Relaxed structures from a DFT study of these cases:
- a Ga dangling bond (backed by three N) with added S near the interface of SiO2 on the polar faces of GaN
- a Ga dangling bond (backed by three N) near the interface of SiO2 on the polar faces of GaN

They can include metastable forms and reference structures, such as a clean host or a free molecule. Learned potentials proposed many of the starting structures, and made any amorphous part.

A periodic cell (Ga79H5N75O73SSi33, net moment 1 μB), relaxed in HSE06:
266
Lattice="11.4786 0 0 -0.4415 11.4701 0 0.483 -0.349 25.1699" pbc="T T T"
N 2.296 8.88 0.448
N 8.454 7.24 0.509
N 4.587 11.143 0.611
N 9.372 4.218 0.706
N 6.239 4.914 0.749
N 3.217 5.766 0.723
N 0.111 6.513 0.725
N 5.405 8.042 0.697
N 10.704 9.598 0.83
N 7.713 10.379 0.843
N 1.884 0.493 0.855
N 10.304 1.222 0.91
N 7.186 1.958 0.902
N 1.003 3.504 0.854
N 4.102 2.756 0.969
Ga 4.067 9.379 1.225
Ga 8.004 5.469 1.264
Ga 1.873 7.093 1.27
Ga 10.247 7.77 1.255
Ga 7.191 8.577 1.328
Ga 1.022 10.122 1.323
Ga 6.753 0.144 1.385
Ga 3.715 0.917 1.353
Ga 8.965 2.466 1.434
Ga 2.756 4.029 1.441
Ga 11.113 4.773 1.366
Ga 4.99 6.234 1.379
Ga 0.555 1.738 1.496
Ga 5.87 3.221 1.529
Ga 9.445 10.921 1.49
N 10.239 7.812 3.242
N 4.082 9.351 3.226
N 6.741 0.155 3.343
N 3.673 0.929 3.331
N 11.134 4.76 3.321
N 8.044 5.535 3.254
N 4.974 6.293 3.319
N 1.888 7.081 3.251
N 7.177 8.571 3.28
N 1.014 10.104 3.282
N 0.574 1.715 3.414
N 8.937 2.476 3.384
N 5.858 3.232 3.441
N 2.758 4.017 3.372
N 9.404 10.88 3.412
Ga 0.109 6.561 3.9
Ga 8.495 7.298 3.934
Ga 5.404 8.083 3.93
Ga 2.339 8.847 3.932
Ga 10.73 9.577 3.939
Ga 1.905 0.415 3.954
Ga 10.276 1.208 4.008
Ga 7.177 1.936 4.004
Ga 4.074 2.719 4.003
Ga 0.991 3.512 3.991
Ga 9.359 4.279 3.956
Ga 6.304 5.037 3.986
Ga 3.204 5.81 3.954
Ga 7.622 10.349 3.967
Ga 4.534 11.115 3.959
N 1.892 0.421 5.902
N 10.271 1.204 5.949
N 7.157 1.951 5.938
N 0.991 3.501 5.92
N 9.351 4.286 5.904
N 6.289 5.045 5.936
N 3.213 5.806 5.902
N 0.114 6.561 5.871
N 8.493 7.317 5.895
N 5.414 8.082 5.907
N 2.342 8.855 5.894
N 10.736 9.597 5.89
N 7.617 10.356 5.921
N 4.534 11.124 5.923
N 4.069 2.736 5.953
Ga 3.645 0.935 6.547
Ga 0.582 1.706 6.537
Ga 8.923 2.49 6.518
Ga 11.132 4.767 6.51
Ga 1.885 7.07 6.517
Ga 10.258 7.829 6.526
Ga 1.01 10.121 6.546
Ga 9.397 10.862 6.521
Ga 6.743 0.166 6.564
Ga 5.851 3.256 6.558
Ga 2.742 4.036 6.555
Ga 8.041 5.555 6.593
Ga 4.964 6.307 6.589
Ga 7.179 8.581 6.576
Ga 4.102 9.347 6.572
N 8.901 2.489 8.44
N 11.123 4.739 8.442
N 6.751 0.177 8.522
N 3.645 0.95 8.499
N 0.594 1.695 8.484
N 5.844 3.273 8.507
N 2.716 4.059 8.498
N 1.888 7.076 8.457
N 10.252 7.847 8.475
N 7.188 8.587 8.547
N 1.021 10.14 8.511
N 9.408 10.86 8.462
N 8.023 5.564 8.558
N 4.956 6.305 8.566
N 4.115 9.35 8.552
Ga 10.253 1.218 8.982
Ga 0.103 6.537 9.005
Ga 7.158 1.985 9.132
Ga 4.049 2.777 9.061
Ga 0.967 3.485 9.14
Ga 9.356 4.251 9.101
Ga 2.314 8.838 9.118
Ga 10.743 9.612 9.143
Ga 4.536 11.172 9.122
Ga 1.905 0.442 9.192
Ga 6.262 5.029 9.248
Ga 3.176 5.816 9.213
Ga 8.523 7.332 9.223
Ga 5.449 8.062 9.212
Ga 7.66 10.379 9.156
N 10.218 1.247 10.858
N 3.996 2.826 10.947
N 0.095 6.502 10.875
N 9.33 4.226 11.018
N 7.117 1.992 11.088
N 0.91 3.43 11.116
N 2.343 8.844 11.077
N 10.806 9.629 11.121
N 7.728 10.41 11.106
N 4.523 11.186 11.109
N 1.945 0.468 11.237
N 3.14 5.843 11.188
N 8.553 7.339 11.22
N 5.465 8.088 11.235
N 6.221 5.016 11.267
Ga 4.105 9.377 11.466
Ga 0.435 1.609 11.642
Ga 11.087 4.775 11.588
Ga 9.528 10.977 11.614
Ga 6.787 0.195 11.703
Ga 3.75 1.105 11.723
Ga 8.915 2.457 11.667
Ga 5.725 3.171 11.728
Ga 1.746 7.084 11.711
Ga 10.401 7.805 11.71
Ga 2.671 4.014 11.787
Ga 8.057 5.5 11.763
Ga 7.265 8.66 11.885
Ga 1.085 10.13 11.871
Ga 4.896 6.307 11.97
O 11.01 0.338 13.119
O 4.866 2.071 13.202
H 2.638 3.888 13.311
O 9.049 2.025 13.428
O 11.036 5.232 13.357
O 6.676 -0.087 13.454
O 8.364 5.215 13.507
S 0.391 7.602 13.559
O 1.61 9.938 13.616
O 7.348 8.976 13.675
O 4.801 6.316 13.795
Si 9.903 0.918 14.224
Si 9.739 5.279 14.318
Si 7.099 10.407 14.389
O 8.559 11.113 14.677
Si 4.937 2.426 14.812
O 3.153 8.041 14.788
O 6.091 3.582 14.901
Si 2.446 9.497 14.921
O 3.643 10.579 14.979
Si 3.92 6.641 15.106
O 9.726 6.636 15.239
O 3.478 2.936 15.292
O 9.883 4.055 15.334
O 2.766 5.491 15.294
O 10.683 1.562 15.483
O 6.185 10.315 15.738
O 5.37 1.207 15.765
O 0.923 3.513 15.776
Si 2.454 4.026 15.921
O 7.431 5.738 16.021
Si 4.784 11.082 16.008
Si 10.878 3.058 16.088
Si 6.808 4.23 16.208
O 1.571 9.517 16.263
Si 8.622 6.81 16.399
O 4.768 6.763 16.522
O 8.31 8.401 16.615
O 7.847 3.173 16.84
O 10.552 9.818 16.861
O 5.616 4.423 17.291
O 2.683 4.117 17.491
Si 0.55 9.546 17.493
Si 9.076 9.55 17.483
O 4.254 10.764 17.499
O 10.354 3.084 17.637
O 8.157 10.869 17.708
Si 5.292 5.915 17.836
O 9.169 6.343 17.851
Si 8.798 3.077 18.155
O 0.592 8.132 18.304
O 0.98 10.757 18.496
O 6.644 6.385 18.65
O 8.515 1.711 18.945
Si 2.793 4.84 18.907
O 4.099 5.808 18.918
Si 4.889 -0.253 19.04
Si 8.024 0.184 19.028
O 9.427 9.091 19.002
Si 8.168 5.902 19.05
O 6.441 0.117 19.177
O 8.373 4.293 19.155
O 1.493 5.754 19.191
O 4.045 1.107 19.302
Si 1.018 7.242 19.596
O 2.946 3.612 19.92
Si 1.222 -0.179 20.02
O 4.01 9.981 20.011
O 1.682 1.354 20.254
Si 3.158 2.061 20.274
O 2.277 7.974 20.287
Si 9.484 10.021 20.336
O 8.62 6.59 20.434
O 8.166 10.937 20.361
O 10.711 11.068 20.395
O 11.252 7.044 20.633
Si 2.859 9.325 20.954
O 1.662 10.406 21.035
Si 9.797 7.305 21.284
O 9.579 8.898 21.471
O 3.957 2.186 21.668
O 5.352 0.053 22.348
O 3.24 8.929 22.487
Si 4.831 1.489 22.811
O 9.648 6.733 22.817
O 5.738 8.977 23.421
O 4.923 4.505 23.508
O 1.117 7.669 23.533
O 6.034 2.264 23.576
O 9.785 2.256 23.624
O 8.36 4.428 23.644
O 11.064 4.611 23.555
O 2.333 5.07 23.568
O 1.121 1.205 23.746
O 6.976 6.588 23.665
O 7.787 -0.228 23.818
O 4.279 6.935 23.817
Si 2.286 8.718 23.798
O 8.338 8.658 23.811
Ga 5.603 10.715 23.788
O 9.908 10.678 23.836
Ga 0.767 5.916 23.936
Si 8.531 7.073 23.935
O 1.652 10.222 23.881
O 3.699 1.051 23.957
Ga 6.6 4.025 23.967
Ga 10.854 0.917 24.105
Si 9.79 3.793 24.052
Si 3.78 5.409 24.098
Si 5.738 7.579 24.099
Si 8.445 10.187 24.245
Si 2.313 0.298 24.267
H 7.637 1.576 25.048
H 1.497 3.103 25.003
H 11.134 9.37 24.985
H 4.665 2.427 25.125

A periodic cell (Ga79H5N75O73SSi33, charge -1), relaxed in HSE06:
266
Lattice="11.4786 0 0 -0.4415 11.4701 0 0.483 -0.349 25.1699" pbc="T T T"
N 2.246 8.875 0.427
N 8.415 7.239 0.485
N 4.537 11.131 0.592
N 9.318 4.213 0.687
N 6.195 4.907 0.734
N 3.172 5.759 0.699
N 0.063 6.504 0.702
N 5.365 8.028 0.671
N 1.821 0.477 0.844
N 0.951 3.495 0.839
N 10.65 9.588 0.809
N 7.659 10.366 0.808
N 10.248 1.221 0.896
N 7.129 1.95 0.889
N 4.048 2.753 0.965
Ga 10.197 7.76 1.242
Ga 4.02 9.364 1.207
Ga 3.658 0.909 1.334
Ga 7.954 5.468 1.254
Ga 1.824 7.082 1.253
Ga 7.144 8.566 1.31
Ga 0.965 10.109 1.314
Ga 6.701 0.133 1.371
Ga 8.906 2.461 1.424
Ga 2.701 4.026 1.434
Ga 11.06 4.763 1.352
Ga 4.94 6.226 1.366
Ga 0.5 1.731 1.488
Ga 5.816 3.215 1.526
Ga 9.387 10.914 1.468
N 7.974 5.521 3.24
N 1.824 7.059 3.228
N 10.17 7.793 3.22
N 4.017 9.334 3.2
N 6.672 0.143 3.322
N 3.605 0.916 3.308
N 11.066 4.743 3.302
N 4.908 6.275 3.301
N 7.109 8.556 3.255
N 0.946 10.088 3.265
N 0.506 1.704 3.4
N 8.865 2.466 3.368
N 5.788 3.221 3.434
N 2.691 4.003 3.362
N 9.33 10.868 3.386
Ga 1.839 0.402 3.94
Ga 9.29 4.267 3.949
Ga 0.041 6.542 3.886
Ga 8.422 7.284 3.925
Ga 5.336 8.065 3.919
Ga 2.272 8.826 3.912
Ga 10.655 9.561 3.917
Ga 4.462 11.101 3.943
Ga 10.204 1.197 3.991
Ga 7.105 1.923 4
Ga 4.005 2.701 4.003
Ga 0.923 3.499 3.989
Ga 6.232 5.024 3.992
Ga 3.141 5.791 3.954
Ga 7.546 10.333 3.953
N 0.03 6.534 5.845
N 1.812 0.403 5.879
N 10.186 1.191 5.923
N 7.07 1.935 5.929
N 0.914 3.482 5.914
N 9.269 4.27 5.89
N 6.201 5.027 5.939
N 3.14 5.777 5.896
N 8.397 7.296 5.877
N 5.33 8.054 5.884
N 2.26 8.823 5.86
N 10.64 9.573 5.855
N 7.518 10.332 5.896
N 4.445 11.107 5.897
N 3.987 2.71 5.951
Ga 0.498 1.682 6.528
Ga 8.837 2.475 6.512
Ga 11.05 4.744 6.512
Ga 1.801 7.038 6.504
Ga 10.167 7.799 6.501
Ga 4.021 9.324 6.549
Ga 0.923 10.094 6.501
Ga 9.298 10.846 6.486
Ga 6.649 0.147 6.559
Ga 3.56 0.908 6.559
Ga 5.763 3.237 6.573
Ga 2.665 4.012 6.571
Ga 7.955 5.534 6.595
Ga 4.88 6.294 6.618
Ga 7.08 8.559 6.581
N 8.802 2.476 8.426
N 11.035 4.705 8.439
N 1.79 7.024 8.428
N 10.139 7.802 8.434
N 0.911 10.095 8.435
N 9.284 10.849 8.407
N 6.639 0.157 8.505
N 3.542 0.911 8.512
N 0.496 1.661 8.467
N 5.743 3.253 8.52
N 2.633 4.024 8.514
N 7.061 8.561 8.546
N 4.019 9.324 8.493
N 7.927 5.537 8.55
N 4.859 6.294 8.599
Ga 10.148 1.193 8.96
Ga 0.004 6.514 9.003
Ga 7.063 1.958 9.136
Ga 3.957 2.739 9.094
Ga 9.264 4.234 9.112
Ga 2.225 8.806 9.062
Ga 10.62 9.587 9.057
Ga 7.546 10.357 9.137
Ga 4.437 11.105 9.14
Ga 1.779 0.366 9.166
Ga 0.878 3.445 9.15
Ga 3.075 5.791 9.245
Ga 8.407 7.311 9.216
Ga 6.173 5.013 9.277
Ga 5.306 8.076 9.287
N 10.111 1.224 10.832
N -0.031 6.477 10.872
N 2.228 8.782 10.939
N 3.902 2.757 11
N 9.245 4.209 11.028
N 10.627 9.617 10.97
N 7.038 1.966 11.077
N 0.829 3.37 11.116
N 7.595 10.393 11.078
N 4.422 11.13 11.106
N 1.798 0.331 11.209
N 3.026 5.803 11.236
N 8.416 7.322 11.197
N 6.146 4.996 11.291
N 5.294 8.123 11.303
Ga 9.407 10.945 11.53
Ga 3.579 0.982 11.561
Ga 0.341 1.539 11.637
Ga 11.015 4.74 11.602
Ga 6.662 0.175 11.701
Ga 8.831 2.435 11.654
Ga 1.607 7.096 11.688
Ga 10.262 7.816 11.667
Ga 5.655 3.142 11.775
Ga 2.572 3.965 11.836
Ga 7.992 5.491 11.809
Ga 3.845 9.389 11.781
Ga 7.13 8.65 11.88
Ga 0.932 9.92 11.861
Ga 4.81 6.306 11.977
O 11.025 0.358 13.071
O 5.057 2.209 13.297
O 11.144 5.212 13.345
O 2.716 9.797 13.308
O 9.08 2.078 13.424
H 2.552 3.792 13.359
S 0.303 8.197 13.366
O 6.676 -0.099 13.463
O 8.48 5.327 13.536
O 7.39 8.992 13.658
O 4.86 6.329 13.809
Si 9.947 0.962 14.188
Si 9.88 5.331 14.318
Si 7.159 10.426 14.369
O 8.614 11.15 14.635
Si 5.146 2.511 14.884
Si 2.815 9.524 14.931
O 6.268 3.69 15.022
Si 4.111 6.603 15.203
O 3.454 8.075 15.155
O 9.9 6.674 15.273
O 3.757 10.749 15.323
O 10.767 1.601 15.43
O 3.667 2.963 15.379
O 10.018 4.112 15.363
O 2.903 5.508 15.362
O 1.081 3.498 15.774
O 6.346 10.353 15.778
O 5.639 1.316 15.859
Si 2.602 4.029 15.956
O 1.537 9.603 15.951
Si 11.02 3.082 16.059
O 7.65 5.719 16.152
Si 5.029 11.207 16.165
Si 7.028 4.216 16.337
Si 8.821 6.831 16.451
O 5.033 6.615 16.568
O 8.444 8.414 16.654
O 8.068 3.121 16.907
O 10.635 9.901 16.896
Si 0.696 9.602 17.333
O 2.821 4.124 17.533
O 5.89 4.35 17.493
Si 9.177 9.573 17.532
O 10.576 3.085 17.636
O 4.637 10.877 17.689
O 8.241 10.877 17.823
Si 5.516 5.86 17.936
O 9.389 6.407 17.913
Si 9.042 3.078 18.204
O 0.776 8.199 18.191
O 1.222 10.788 18.34
O 6.847 6.389 18.745
Si 2.944 4.89 18.92
O 8.807 1.73 19.044
O 4.278 5.816 18.971
O 9.532 9.064 19.035
O 1.66 5.842 19.147
Si 8.385 5.923 19.093
Si 5.141 -0.155 19.228
Si 8.229 0.237 19.167
O 8.627 4.317 19.18
O 4.232 1.173 19.428
O 6.664 0.286 19.466
Si 1.166 7.33 19.52
Si 1.408 -0.134 19.855
O 3.066 3.688 19.97
O 1.776 1.425 20.08
O 4.239 10.022 20.117
O 2.409 8.084 20.222
O 10.911 11.052 20.232
Si 3.238 2.125 20.287
Si 9.687 10.017 20.341
O 8.805 6.611 20.487
O 8.394 10.954 20.469
O 11.416 7.099 20.586
O 1.85 10.534 20.94
Si 2.995 9.398 20.954
Si 9.985 7.337 21.311
O 9.832 8.935 21.51
O 3.88 2.219 21.76
O 5.314 0.073 22.358
O 3.238 8.965 22.506
O 9.746 6.768 22.85
Si 4.787 1.494 22.853
O 5.736 8.971 23.399
O 4.899 4.505 23.486
O 11.047 4.575 23.545
O 2.304 5.072 23.541
O 1.104 7.654 23.492
O 5.995 2.262 23.615
O 9.73 2.251 23.604
O 8.331 4.438 23.612
O 6.982 6.599 23.628
O 1.08 1.21 23.732
O 8.341 8.664 23.746
O 7.747 -0.228 23.792
O 4.267 6.927 23.787
Si 2.246 8.723 23.782
O 1.58 10.216 23.85
Ga 5.565 10.703 23.783
O 9.872 10.69 23.823
Ga 0.731 5.906 23.92
Si 8.542 7.083 23.902
O 3.662 1.018 23.988
Si 9.751 3.787 24.037
Ga 6.573 4.031 23.964
Ga 10.81 0.926 24.097
Si 3.751 5.407 24.074
Si 5.727 7.568 24.071
Si 8.407 10.187 24.212
Si 2.257 0.286 24.26
H 7.572 1.572 25.036
H 1.445 3.092 24.988
H 11.081 9.362 24.965
H 4.62 2.437 25.124

A periodic cell (Ga79H5N75O73SSi33, charge +3), relaxed in HSE06:
266
Lattice="11.4786 0 0 -0.4415 11.4701 0 0.483 -0.349 25.1699" pbc="T T T"
N 8.418 7.233 0.528
N 2.261 8.876 0.465
N 4.543 11.141 0.609
N 9.34 4.213 0.724
N 3.18 5.761 0.733
N 0.08 6.508 0.738
N 5.369 8.038 0.707
N 6.204 4.909 0.762
N 10.67 9.589 0.841
N 1.851 0.491 0.854
N 10.268 1.215 0.926
N 7.152 1.952 0.908
N 0.967 3.498 0.868
N 7.673 10.371 0.854
N 4.062 2.747 0.975
Ga 4.031 9.376 1.221
Ga 7.969 5.459 1.268
Ga 1.84 7.088 1.276
Ga 10.214 7.761 1.258
Ga 7.154 8.57 1.331
Ga 0.986 10.121 1.322
Ga 6.711 0.137 1.371
Ga 3.676 0.909 1.353
Ga 8.931 2.459 1.437
Ga 2.72 4.023 1.445
Ga 11.081 4.767 1.371
Ga 4.953 6.229 1.377
Ga 0.522 1.731 1.496
Ga 5.832 3.211 1.522
Ga 9.409 10.912 1.488
N 4.043 9.336 3.237
N 6.702 0.14 3.344
N 3.635 0.913 3.343
N 11.104 4.748 3.341
N 8.014 5.519 3.275
N 4.935 6.276 3.33
N 1.852 7.065 3.273
N 10.21 7.794 3.262
N 7.143 8.553 3.294
N 0.979 10.089 3.299
N 0.542 1.702 3.427
N 8.904 2.461 3.4
N 5.819 3.213 3.444
N 2.722 4.003 3.39
N 9.374 10.861 3.423
Ga 0.077 6.544 3.905
Ga 8.466 7.283 3.931
Ga 5.365 8.068 3.914
Ga 2.303 8.83 3.931
Ga 10.697 9.558 3.939
Ga 7.587 10.337 3.947
Ga 4.497 11.098 3.948
Ga 1.868 0.399 3.951
Ga 10.245 1.189 3.996
Ga 7.139 1.919 3.988
Ga 4.038 2.701 3.994
Ga 0.955 3.497 3.995
Ga 9.332 4.262 3.955
Ga 6.266 5.017 3.967
Ga 3.167 5.793 3.958
N 1.854 0.395 5.92
N 7.119 1.927 5.938
N 0.952 3.48 5.947
N 9.334 4.259 5.928
N 6.254 5.016 5.933
N 3.175 5.781 5.933
N 0.084 6.537 5.911
N 8.469 7.296 5.92
N 5.374 8.057 5.91
N 2.302 8.823 5.923
N 10.702 9.562 5.919
N 7.584 10.338 5.916
N 4.494 11.096 5.933
N 10.245 1.174 5.956
N 4.033 2.709 5.965
Ga 6.706 0.141 6.537
Ga 3.609 0.908 6.534
Ga 0.548 1.682 6.532
Ga 8.89 2.452 6.486
Ga 5.815 3.229 6.536
Ga 2.708 4.003 6.548
Ga 11.108 4.75 6.525
Ga 1.849 7.042 6.534
Ga 10.233 7.798 6.538
Ga 7.136 8.567 6.532
Ga 0.978 10.096 6.539
Ga 9.361 10.836 6.498
Ga 8.005 5.521 6.55
Ga 4.939 6.279 6.562
Ga 4.063 9.32 6.556
N 8.869 2.439 8.421
N 6.714 0.141 8.512
N 3.604 0.913 8.509
N 0.56 1.669 8.51
N 5.809 3.238 8.512
N 2.679 4.012 8.517
N 11.103 4.733 8.515
N 7.99 5.517 8.536
N 1.856 7.031 8.528
N 7.136 8.572 8.516
N 0.988 10.103 8.54
N 9.375 10.824 8.465
N 4.946 6.264 8.569
N 10.232 7.8 8.566
N 4.068 9.312 8.571
Ga 10.219 1.181 8.966
Ga 4.02 2.732 9.045
Ga 9.312 4.195 9.032
Ga 7.124 1.944 9.097
Ga 0.096 6.504 9.075
Ga 8.428 7.296 9.121
Ga 2.279 8.809 9.127
Ga 10.709 9.607 9.117
Ga 7.62 10.352 9.126
Ga 4.503 11.137 9.089
Ga 1.867 0.408 9.183
Ga 0.936 3.447 9.154
Ga 6.249 4.982 9.216
Ga 3.183 5.754 9.174
Ga 5.412 8.032 9.175
N 10.19 1.192 10.852
N 3.967 2.774 10.949
N 9.278 4.141 10.955
N 7.086 1.944 11.061
N 0.091 6.509 11.124
N 8.426 7.305 11.139
N 2.304 8.785 11.139
N 7.69 10.373 11.09
N 4.484 11.144 11.096
N 0.845 3.419 11.199
N 3.198 5.747 11.168
N 5.428 8.051 11.221
N 10.766 9.579 11.182
N 1.897 0.41 11.275
N 6.27 4.964 11.327
Ga 10.215 7.798 11.415
Ga 4.082 9.344 11.44
Ga 8.873 2.376 11.629
Ga 10.97 4.731 11.569
Ga 9.473 10.942 11.622
Ga 6.745 0.159 11.667
Ga 3.704 1.044 11.664
Ga 0.387 1.56 11.669
Ga 5.712 3.118 11.721
Ga 8.112 5.467 11.69
Ga 1.879 6.996 11.676
Ga 2.661 3.946 11.786
Ga 4.945 6.267 11.913
Ga 7.192 8.657 11.865
Ga 1.046 10.08 11.93
O 10.97 0.324 13.13
O 9.509 5.528 13.066
O 4.907 2.138 13.216
H 2.611 3.851 13.32
O 6.632 -0.088 13.424
O 9.059 2.08 13.424
O 7.309 8.966 13.662
O 1.434 9.662 13.672
O 4.921 6.319 13.782
O 0.364 5.492 13.933
Si 9.859 0.926 14.216
S 1.437 6.611 14.232
Si 7.045 10.408 14.367
Si 10.223 5.489 14.486
O 8.496 11.134 14.658
Si 5.061 2.497 14.796
O 3.271 8.114 14.754
O 6.268 3.602 14.859
Si 2.397 9.534 14.942
O 3.527 10.683 14.946
O 2.638 5.679 15.019
Si 4.142 6.798 15.067
O 3.662 3.198 15.304
O 10.112 4.118 15.252
O 9.973 6.791 15.368
O 10.655 1.561 15.48
O 6.092 10.307 15.688
O 5.343 1.253 15.763
O 1.028 3.397 15.805
O 7.638 5.76 15.837
Si 2.476 4.056 15.897
Si 4.719 11.12 15.987
Si 10.935 3.014 16.109
Si 6.966 4.279 16.162
O 1.623 9.405 16.322
Si 8.726 6.863 16.432
O 4.805 6.747 16.521
O 8.34 8.421 16.624
O 8.012 3.243 16.791
O 10.601 9.79 16.848
O 5.764 4.485 17.228
O 2.721 4.632 17.32
Si 0.572 9.501 17.543
Si 9.124 9.578 17.492
O 4.214 10.76 17.467
O 10.435 3.119 17.64
O 8.207 10.897 17.667
Si 5.392 5.923 17.868
O 9.25 6.325 17.852
Si 8.869 3.097 18.172
O 0.593 8.083 18.338
O 1.002 10.728 18.51
O 6.757 6.433 18.587
O 8.544 1.723 18.902
Si 2.866 4.941 18.908
Si 8.053 0.191 18.996
O 4.229 5.83 18.965
O 9.462 9.118 19.005
Si 4.473 11.187 19.022
O 6.47 0.1 19.081
Si 8.253 5.918 19.074
O 8.427 4.306 19.16
O 4.075 1.07 19.281
O 1.571 5.779 19.324
O 3.022 3.542 19.63
Si 1.039 7.267 19.68
Si 1.25 -0.158 20.027
O 4.067 9.958 20.004
O 1.688 1.391 20.18
Si 3.183 2.048 20.213
O 2.291 8.04 20.31
O 8.19 10.963 20.333
O 8.663 6.614 20.444
Si 9.507 10.043 20.354
O 10.745 11.073 20.41
O 11.27 7.059 20.695
Si 2.904 9.372 20.989
O 1.741 10.492 21.045
Si 9.814 7.329 21.341
O 9.58 8.921 21.486
O 3.938 2.242 21.618
O 5.295 0.075 22.329
O 3.245 8.957 22.517
Si 4.782 1.519 22.791
O 9.634 6.741 22.851
O 5.714 8.982 23.429
O 4.897 4.521 23.506
O 1.111 7.66 23.528
O 5.991 2.276 23.561
O 9.732 2.256 23.644
O 11.036 4.605 23.57
O 2.304 5.06 23.569
O 1.069 1.199 23.749
O 8.333 4.451 23.665
O 6.939 6.586 23.672
O 7.742 -0.232 23.827
O 4.237 6.944 23.832
O 8.306 8.649 23.821
Si 2.267 8.717 23.812
Ga 5.556 10.725 23.767
O 9.864 10.674 23.849
O 3.639 1.085 23.924
Ga 0.743 5.91 23.944
O 1.621 10.217 23.887
Ga 6.57 4.032 23.967
Si 8.493 7.063 23.956
Ga 10.805 0.914 24.113
Si 9.758 3.793 24.066
Si 3.747 5.411 24.102
Si 5.703 7.582 24.104
Si 2.272 0.302 24.26
Si 8.4 10.18 24.251
H 1.461 3.099 25.015
H 11.098 9.36 24.995
H 7.612 1.572 25.053
H 4.617 2.417 25.129
